DFT results

Q: What does rev-vdW-DF2 give for CHC(ads) on Ru(0001) (A = 1.02 nm²)?
A: The work function (1.0 per nm²) is 5.11 eV, the mean Bader charge per adsorbate (1.0 per nm²) is -0.78 e, the work function (2.9 per nm²) is 4.76 eV, the mean Bader charge per adsorbate (2.9 per nm²) is -0.77 e, the work function (3.9 per nm²) is 4.57 eV and the mean Bader charge per adsorbate (3.9 per nm²) is -0.77 e.

Task: estimate the r2SCAN+rVV10 result for a pseudomorphic Rh film on the bare ZrN(100) surface (θ = 3 ML).
Answer: work function 4.08 eV, shortest distance from the first layer to substrate N 2.06 Å, Bader charge per atom of the first layer -0.24 e, magnitude of the top layer's Hirshfeld spin moment per atom 0.00 μB and top layer's d-band centre relative to the Fermi level -1.80 eV

Task: estimate the rev-vdW-DF2 result for Si-terminated HfSi(210) (lattice parameters b < c < a) covered with atomic carbon (A = 1.07 nm²) (remark: the surface itself rearranges).
Answer: work function (7.5 per nm²) 4.66 eV, mean Bader charge per adsorbate (7.5 per nm²) -2.17 e, work function (8.4 per nm²) 4.84 eV, mean Bader charge per adsorbate (8.4 per nm²) -2.18 e, work function (11.2 per nm²) 5.27 eV and mean Bader charge per adsorbate (11.2 per nm²) -2.11 e

Q: What does r²SCAN give for a freestanding 0.56 nm (10-10) film of palladium silicide (Pd₂Si) (space group P-62m) (7 atomic layers thick, Pd surface and Si subsurface layers on each side, 0.34 Å apart before relaxation) (remark: this method missed its lab check on elements' work functions)?
A: The work function is 4.73 eV.

Task: estimate the r²SCAN result for a free-standing wire, 0.75 nm across and running along [111], of cobalt monosilicide (CoSi) (space group P2₁3) (32-atom Co₁₆Si₁₆ repeat unit) (remark: this method missed its lab check on elements' work functions; partly reconstructed from the ideal cut; magnetic here, unlike the bulk, perhaps spuriously; counted from a Fermi level inside its gap).
Answer: work function 4.50 eV

Q: What does rev-vdW-DF2 give for CH₃(ads) on Ni(111) (A = 0.85 nm²)?
A: The work function (1.2 per nm²) is 4.89 eV, the mean Bader charge per adsorbate (1.2 per nm²) is -0.28 e, the work function (3.5 per nm²) is 4.18 eV, the mean Bader charge per adsorbate (3.5 per nm²) is -0.31 e, the work function (4.7 per nm²) is 3.90 eV and the mean Bader charge per adsorbate (4.7 per nm²) is -0.32 e.

Q: What does rev-vdW-DF2 give for acac-covered RhAl(110) with Al/Rh termination (1.77 nm² cell, acac: acetylacetonate)?
A: The work function (0.6 per nm²) is 4.40 eV, the mean Bader charge per adsorbate (0.6 per nm²) is -1.10 e, the work function (1.1 per nm²) is 3.90 eV, the mean Bader charge per adsorbate (1.1 per nm²) is -1.05 e, the work function (1.7 per nm²) is 3.56 eV and the mean Bader charge per adsorbate (1.7 per nm²) is -0.98 e.

Task: estimate the r2SCAN+rVV10 result for pseudomorphic Nb on Ir(100) (1 monolayer).
Answer: work function 4.86 eV, shortest distance from the first layer to substrate Ir 2.79 Å, Bader charge per atom of the first layer 0.53 e, magnitude of the top layer's Hirshfeld spin moment per atom 0.00 μB and top layer's d-band centre relative to the Fermi level 0.63 eV

Task: estimate the PBEsol on rescaled r2SCAN geometries result for a freestanding 0.61 nm (100) film of scandium trialuminide (Al₃Sc) (space group Pm-3m) (ordered array of 6 chlorine adatoms per nm² on the upper face of 3 atomic layers ending in aluminum on both sides) (remark: this method missed its lab check on elements' work functions).
Answer: work function (mean of the top and bottom faces) 4.32 eV

Task: estimate the rev-vdW-DF2 result for atomic N adlayer on Si-terminated NiSi₂(111) (A = 1.15 nm²) (remark: the surface itself rearranges; may be far too high, as forms that rebuild the surface were set aside).
Answer: work function (9.5 per nm²) 4.91 eV and mean Bader charge per adsorbate (9.5 per nm²) -2.06 e

Q: What does rev-vdW-DF2 give for an adlayer of acac on Al-terminated RuAl(100) (1.07 nm² cell, acac: acetylacetonate) (remark: at best metastable in rev-vdW-DF2)?
A: The work function (4.7 per nm²) is 3.67 eV and the mean Bader charge per adsorbate (4.7 per nm²) is -1.05 e.

Task: estimate the RPBE//r2SCAN+rVV10 result for initially clean cubic TaN(100) after adsorption of 20.8 Cl atoms per nm² (cell area 0.77 nm²) (remark: a rebuilt layer, which a real surface needn't reach; r2SCAN+rVV10's magnetism here may be an artefact; the slab may be too thin; the starting surface has a lower form).
Answer: work function 5.66 eV and change in work function from the unmodified surface 2.72 eV

Q: What does r²SCAN give for a free-standing 0.6 nm diameter [100] nanowire of TaP (space group I41md) (6 atoms per repeat, as Ta3P3) (remark: this method missed its lab check on elements' work functions)?
A: The work function is 4.04 eV.

Q: What does rev-vdW-DF2 give for O adlayer on the Rh(111) surface (A = 1.01 nm²)?
A: The work function (7.9 per nm²) is 6.42 eV, the mean Bader charge per adsorbate (7.9 per nm²) is -0.70 e, the work function (9.9 per nm²) is 6.58 eV, the mean Bader charge per adsorbate (9.9 per nm²) is -0.68 e, the work function (11.9 per nm²) is 6.73 eV and the mean Bader charge per adsorbate (11.9 per nm²) is -0.67 e.

Task: estimate the r2SCAN+rVV10 result for pseudomorphic Fe on Pt(111) (1 monolayer) (remark: the slab's magnetism may be an artefact).
Answer: work function 4.69 eV, shortest distance from the first layer to substrate Pt 2.59 Å, Bader charge per atom of the first layer 0.36 e, magnitude of the top layer's Hirshfeld spin moment per atom 3.16 μB and top layer's d-band centre relative to the Fermi level -1.44 eV

Task: estimate the r2SCAN+rVV10 result for pseudomorphic Ta/Pt(111) (θ = 3 ML) (remark: the slab's magnetism may be an artefact).
Answer: work function 5.36 eV, shortest distance from the first layer to substrate Pt 2.74 Å, Bader charge per atom of the first layer 0.50 e, magnitude of the top layer's Hirshfeld spin moment per atom 0.00 μB and top layer's d-band centre relative to the Fermi level 1.11 eV

Q: What does rev-vdW-DF2 give for Al(CH₃) adlayer on the Al/Ni-terminated NiAl(110) surface (A = 0.94 nm²)?
A: The work function (4.3 per nm²) is 4.22 eV, the mean Bader charge per adsorbate (4.3 per nm²) is 0.87 e, the work function (5.3 per nm²) is 4.17 eV, the mean Bader charge per adsorbate (5.3 per nm²) is 0.88 e, the work function (6.4 per nm²) is 4.16 eV and the mean Bader charge per adsorbate (6.4 per nm²) is 0.89 e.

Task: estimate the rev-vdW-DF2 result for N/C54-TiSi₂(131) (atomic adlayer, Si/Ti-terminated surface, a < b < c) (A = 1.11 nm²).
Answer: work function (0.9 per nm²) 4.52 eV, mean Bader charge per adsorbate (0.9 per nm²) -1.75 e, work function (3.6 per nm²) 4.96 eV and mean Bader charge per adsorbate (3.6 per nm²) -1.80 e

Q: What does rev-vdW-DF2 give for C adlayer on the W(110) surface (A = 1.14 nm²) (remark: the surface itself rearranges; lies above a mixture of thinner and denser layers in rev-vdW-DF2)?
A: The work function (8.8 per nm²) is 5.02 eV, the mean Bader charge per adsorbate (8.8 per nm²) is -1.37 e, the work function (9.7 per nm²) is 5.30 eV and the mean Bader charge per adsorbate (9.7 per nm²) is -1.34 e.

Q: What does rev-vdW-DF2 give for an adlayer of iPr-amd on Ni-terminated δ-Ni2Si(100) (axes b < a < c) (1.57 nm² cell, iPr-amd: N,N'-diisopropylacetamidinate)?
A: The work function (0.6 per nm²) is 3.94 eV, the mean Bader charge per adsorbate (0.6 per nm²) is -0.61 e, the work function (1.3 per nm²) is 3.38 eV, the mean Bader charge per adsorbate (1.3 per nm²) is -0.68 e, the work function (1.9 per nm²) is 3.29 eV and the mean Bader charge per adsorbate (1.9 per nm²) is -0.62 e.

Task: estimate the rev-vdW-DF2 result for an adlayer of atomic Si on Si-terminated Mo3Si(110) (1.35 nm² cell).
Answer: work function (17.7 per nm²) 4.65 eV and mean Bader charge per adsorbate (17.7 per nm²) -0.03 e

Q: What does r2SCAN+rVV10 give for pseudomorphic Ti/Rh(100) (1 ML coverage)?
A: The work function is 3.89 eV, the shortest distance from the first layer to substrate Rh is 2.61 Å, the Bader charge per atom of the first layer is 0.78 e, the magnitude of the top layer's Hirshfeld spin moment per atom is 1.53 μB and the top layer's d-band centre relative to the Fermi level is 0.98 eV.

Task: estimate the rev-vdW-DF2 result for an adlayer of SiCl on Si-terminated hexagonal MoSi2(10-11) (1.07 nm² cell).
Answer: work function (8.4 per nm²) 5.40 eV, mean Bader charge per adsorbate (8.4 per nm²) -0.01 e, work function (9.4 per nm²) 5.54 eV, mean Bader charge per adsorbate (9.4 per nm²) -0.02 e, work function (10.3 per nm²) 5.61 eV and mean Bader charge per adsorbate (10.3 per nm²) -0.01 e

Task: estimate the rev-vdW-DF2 result for CH₃/Mo₅Si₃(110) adlayer system with Si termination (A = 1.01 nm²) (remark: a forced packing, past saturation).
Answer: work function (11.9 per nm²) 3.75 eV and mean Bader charge per adsorbate (11.9 per nm²) -0.58 e